DFT results

Q: What does r2SCAN give for Mn1 Pd6 W1 (P4/mmm)?
A: The absorption cross section per unit volume of a small sphere in water from 400 to 700 nm is 8.8 μm²/μm³ and the absorption cross section per unit volume of a small sphere in water from 700 to 1350 nm is 2.5 μm²/μm³.

Task: estimate the r2SCAN result for In2 Mg6 Sr1 (P4/mmm).
Answer: ε_1 at 633 nm -20 and ε_2 at 633 nm 21

Task: estimate the r²SCAN+rVV10 result for Au1 Te2 Y1 (Cm).
Answer: linear pressure coefficient of E_g -120 meV/GPa, calculated dE_g/d ln V 3.85 eV, calculated a_V (lowest direct gap) 3.86 eV and bulk modulus (K) 32.1 GPa

Task: estimate the r2SCAN result for Fe1 Pd6 V1 (P4/mmm).
Answer: absorption cross section per unit volume of a small sphere in water from 400 to 700 nm 10 μm²/μm³ and absorption cross section per unit volume of a small sphere in water from 700 to 1350 nm 2.6 μm²/μm³